Q: What does GGA-PBEsol give for a thin film exposing the (001) face of Sc3GeS2 (slab thickness ca. 11 Å, Miller indices {110} in the underlying cubic lattice, Ga substitution at the outermost Sc positions)?
A: The avg. NN distance r_NN is 2.523 Å, the geometric thickness (center to center of the outermost atoms) is 9.445 Å and the distance from a substituted site to the nearest host atom in the film is 2.452 Å.

Q: What does HSE give for Hf3Ru2Pd (P4/mmm)?
A: The calculated electronic band gap is 0.0 eV.

Q: What does GGA-PBEsol give for a Vac_Ag^{0} center (next to 9 Ag and 3 Cu) in Ag3Cu2 (R-3m) (Ag-rich case, periodic cell with 35 atoms)?
A: The defect formation energy is 1.0 eV.

Q: What does WC give for aluminum sulfide (R-3c)?
A: The V/N is 17 Å^3/atom.

Q: What does GGA-PBEsol give for the FeCoPt2(100) surface (I4/mmm) (film thickness 9.4 Å)?
A: The avg. NN distance r_NN is 2.581 Å, the extent of the slab's atomic coordinates along the surface normal is 7.491 Å and the min. internuclear distance is 2.522 Å.

Q: What does r²SCAN give for Sb substituting for Y in YSi2 (P6/mmm) (1 in 8)?
A: The a is 4.095 Å, the unit-cell edge length c is 3.994 Å, the avg. dopant–NN distance (12 neighbors) is 3.099 Å and the lattice volume change on a per-atom basis is 0.947 %.

Task: estimate the HSEsol result for the ZrSnTe4(110) surface (Imma) (film thickness 8.4 Å) (remark: doubtful: this k-mesh is coarse for a metal).
Answer: conduction band minimum below the vacuum level 5.5 eV

Task: estimate the r²SCAN result for a La_Zr center (site 1 of 2) in ordered Ba0.25Sr0.75ZrO3 (Pm) (1 out of 8).
Answer: total magnetic moment per cell 1 μ_B and maximum atom-resolved spin moment 0.165 μ_B

Q: What does DFT-LDA give for WRuO4 (Cmmm)?
A: The mean density of states in a window of roughly ±0.4 eV centred on E_F is 0.501 states/eV per atom.

Task: estimate the r²SCAN result for a Vac_F^{0} center (3-fold site) in MgAgF4 (P21/c) (periodic cell with 24 atoms).
Answer: average outward breathing displacement of the defect's nearest neighbours -0.042 Å and largest host-atom relaxation distance 0.659 Å

Task: estimate the PBEsol+SOC result for the (10-10) surface of UCoAl (P-62m) (5.6 Å film).
Answer: electron work function 3.2 eV

Q: What does vdW-DF2 give for the (111) surface of VCo3 (Pm-3m) (10.0 Å film) (remark: doubtful)?
A: The electron work function is 4.9 eV.